* F-terminated Si(100)-(2×1) (one F per dimer atom), etch step (*Ge)(*Si)(*SiF)SiF + HF(g) → (*Ge)(*SiF)SiF2 + *SiH (HF breaking the Si-Si back bond; Ge in place of one of the site's Si neighbours), periodic slab with a lateral area of 1.18 nm²: HSE06-D3(BJ)//r²SCAN+rVV10 with a ωB97M-V cluster correction (remark: not checked against measurements) initial-state adsorption energy E$_{ad}$ (negative for binding) -0.36 eV, E$_{rxn}$ (product minus isolated reactants) -0.80 eV
* α-quartz SiO$_2$(0001) with 9.7 geminal OH groups per nm², etch step (*O)2Si(OH)2 + FNO(g) → (*O)2SiF(OH) + OH(NO)(g) (FNO replacing OH), lateral cell area of 1.44 nm²: r²SCAN+rVV10 (remark: not checked against measurements) binding energy of the reactant on the surface before reaction (negative if bound) -0.34 eV, overall reaction energy, separated reactants to separated products -0.20 eV, lowest reaction energy found among the sites, separated reactants to separated products -0.30 eV, reaction energy from the separated reactants to the adsorbed products, before desorption -0.63 eV, E$_{des}$ of the gaseous product 0.43 eV